r2SCAN on r2SCAN+rVV10 geometries predicts that reacted H2O2 (split into 2 × OH (on La)) on clean hexagonal La<sub>2</sub>O<sub>3</sub>(0001) (coverage 0.83 per nm²) (remark: other products may be lower) has a shift of the vacuum level by the adsorbate (relative to the adsorbate-free surface) of -0.11 eV.
r2SCAN+rVV10 gives the band of the rock of CH3 bonded to N (mixed with the motion of the slab's own bonds; Al-N stretch of N bonded to Al and two C; the 4th highest in wavenumber of 4 such; one mode per cell) at the reacting site after the step SiMe3(NMe2) → SiMe3* + NMe2* on bare Al(111) (1.1 nm² cell) (remark: such values missed their lab check in r2SCAN+rVV10; the product may have lower forms) a harmonic wavenumber of 382 cm-1 and a harmonic wavenumber with D in place of H of 329 cm-1.
harmonic transition-state theory on RPBE//rev-vdW-DF2 gives the CHCHCCHCH + O → CHCHCCHC + OH reaction with all species adsorbed on Rh(100) a log10 of the forward rate constant in s⁻¹ (200 °C, per site at unit coverages) of 5.0, a log10 of the forward rate constant in s⁻¹ (300 °C, per site at unit coverages) of 6.3, a log10 of the forward rate constant in s⁻¹ (400 °C, per site at unit coverages) of 7.2 and a log10 of the backward rate constant in s⁻¹ (300 °C, per site at unit coverages) of 8.6.
DD-RSH-CAM predicts that O at an interstitial site in zinc blende ZnSe (space group F-43m) (remark: a lower state may be missing; this method missed its lab check) has a transition level above valence band (+1/0) of 0.45 eV and a transition level below conduction band (+1/0) of 2.63 eV.
DFT-r2SCAN gives an O atom (bonded to 2 In and 2 Zn; 3.72 Å from the defect) at interstitial H (charge -1; as a hydroxyl; nearest metals In at 2.4 Å, In at 2.7 Å, In at 2.8 Å, In at 2.8 Å and Zn at 3.2 Å) in amorphous In-Zn oxide (In:Zn = 5:1) (remark: not checked against measurements; a learned potential made the glass; it may ionize in a larger cell; metals trap two of the electrons, and in HSE06 such forms are almost never as stable as charge +1; includes a lasting rearrangement of the glass; without the cell's charged background, about 0.2 eV higher per unit of positive charge; with the core hole its sign may differ) an initial-state O 1s binding-energy shift (relative to its element's mean in the defect-free film) of 0.29 eV and an initial-state O 1s binding-energy shift (relative to the same atom without the defect) of -0.23 eV.
r2SCAN+rVV10 gives the polar Pca2₁ phase of ZrO<sub>2</sub> with 3.12 cat.% Be and compensating vacancies on 1.56% of O sites ((111) film at +2% biaxial strain, one quasi-random Zr31BeO63 cell, uniform polarization reversal through the tetragonal structure) (remark: not checked against measurements) a switching barrier of 29.9 meV per formula unit, an energy of the reversed state relative to the start, with the dopants left in place of 14.2 meV per formula unit, a spontaneous polarization (half the charge switched along c) of 41.8 μC/cm² and a spontaneous polarization (normal to the film) of 23.9 μC/cm².
DFT-r2SCAN predicts that an In atom (bonded to 5 O; 3.84 Å from the defect) at an O vacancy (charge 0; the missing O was bonded to 3 Ga; nearest metals Ga at 1.4 Å, Ga at 1.7 Å, Ga at 2.4 Å, Ga at 3.5 Å and In at 3.6 Å) in amorphous oxide with a metal composition of In:Ga:Zn = 1:4:1 (remark: such values missed their lab check, which had only other elements; a learned potential made the glass) has a quadrupole coupling C_Q of ¹¹⁵In of -280 MHz and a field-gradient asymmetry η of 0.46.
DFT-r2SCAN predicts that the 48 In atoms in amorphous InGaO_x (In/Ga = 2/1) (defect-free, quenched sample 3) (remark: not checked against measurements; a learned potential made the glass) has a standard deviation over atoms of the initial-state In 1s shift of 0.27 eV, a lowest initial-state In 1s binding-energy shift (relative to their mean) of -0.56 eV and a highest initial-state In 1s binding-energy shift (relative to their mean) of 0.63 eV.
rev-vdW-DF2 gives Ir(100): Ir(CH<sub>3</sub>C(O)CHC(CH<sub>2</sub>)O)(C<sub>2</sub>H<sub>4</sub>)<sub>2</sub>* -> Ir(C<sub>2</sub>H<sub>4</sub>)<sub>2</sub>* + CH<sub>3</sub>C(O)CHC(CH<sub>2</sub>)O* (remark: the barrier may be too low, as DFT didn't follow the whole path) a Ir-O distance in the transition state (breaking bond) of 2.68 Å, a magnitude of the transition state's imaginary frequency (rigid slab) of 61 cm-1, a net Bader charge on the adsorbate in the transition state of -0.48 e and a zero-point correction to the forward barrier of 0.01 eV.
PBEsol ΔSCF on r2SCAN+rVV10 geometries predicts that a surface Mo atom (bonded to O and 10 Mo, and to N of the adsorbate; 0.9 Å below the adsorbate-free surface's top heavy atom) beside intact adsorbed Hf(NEtMe)4 on p(2×1)-O/Mo(110) (0.5 ML, threefold hollow) (coverage 0.55 per nm²) (remark: its lab check passed, but had no case like this; at best metastable, as a reacted form is lower) has a core-level Mo 3d5/2 binding energy (from the Fermi level, calibrated to one measured line) of 228.14 eV and a core-level Mo 3d5/2 binding-energy shift (relative to the substrate's own line) of 0.25 eV.
DFT-r2SCAN predicts that the Zn-Cl pair (Zn<sub>Ga</sub>–Cl<sub>O</sub>) in beta-Ga<sub>2</sub>O<sub>3</sub> (space group C2/m) (charge 0, on the O site with 3 Ga at 1.84 to 1.94 Å and the Ga site with 4 O at 1.84 to 1.87 Å) (remark: such values missed their lab check) has an initial-state O 1s binding-energy shift from the perfect crystal (mean over 3 atoms 3.9 Å from the defect's centre, the 2nd highest in value of 3 sorts there) of 0.06 eV and an initial-state O 1s binding-energy shift from the perfect crystal (one atom 3.9 Å from the defect's centre, the highest in value of 3 sorts there) of 0.10 eV.
DFT-r2SCAN predicts that the H-B pair (H<sub>i</sub>–B<sub>Si</sub>) in 3C-SiC (space group F-43m) (3C polytype, charge 0, C3v symmetry, local vibrational mode: the 2nd highest of 2, in a phonon gap) (remark: its lab check passed, but had no case like this) has an isotope shift of the harmonic wavenumber (¹⁰B in place of ¹¹B at the defect's B) of 4.1 cm-1.
DFT-r2SCAN predicts that an O vacancy with added NH near the interface of SiO2 on the polar faces of GaN (0.7 Å into the amorphous SiO2 from interface 1, the Ga face, (0001), of GaN against SiO2) (remark: one site in one model; not checked against measurements) has a passivation reaction energy (negative if exothermic) exchanging atoms with N2 molecules and H2 molecules (Fermi level at mid-gap of GaN) of -2.93 eV and a passivation reaction energy (negative if exothermic) from NH3, releasing H2 (Fermi level at mid-gap of GaN) of -1.94 eV.
HSE06 on r2SCAN geometries gives an O atom (bonded to 3 In and 1 Zn; 2.82 Å from the defect) at an O vacancy holding two H (charge +2; as one H on metal and a hydroxyl; the missing O was bonded to 3 In and 1 Zn; nearest metals Zn at 1.9 Å, In at 2.1 Å, In at 2.2 Å, Ga at 3.7 Å and In at 3.8 Å) in amorphous In-Ga-Zn oxide (In:Ga:Zn = 2:1:2) (remark: such values missed their lab check; a learned potential made the glass) a quadrupole coupling C_Q of ¹⁷O of -3.53 MHz.
r2SCAN+rVV10 gives the reaction N-H* + WF6 → N-WF5* + HF (first ligand exchange) on TiN(111) surface with every next-layer N site occupied by NH (0.93 nm² cell) (remark: not checked against measurements) an adsorption energy before reaction (negative if bound) of -1.23 eV, a reaction energy (from the separated reactants to the separated products) of 0.82 eV and a reaction energy (from the separated reactants to the separated products, at the best site found) of -0.74 eV.
rev-vdW-DF2 gives the band of the torsion of OH bonded to Si (one mode per cell) at the reacting site before the step O-Ru(C5H5)(CO)2* + H2O → O-Ru(OH)(CO)2* + CpH (earlier: RuCpEt(CO)2 binds at O-H and loses Et as C2H6) on α-cristobalite SiO<sub>2</sub>(101) slab bearing 4.9 single silanols (≡Si-OH) per square nanometer of surface (1.6 nm² cell) (remark: such values missed their lab check in r2SCAN+rVV10; less sure, as it couples to atoms that were held) a harmonic wavenumber of 568 cm-1.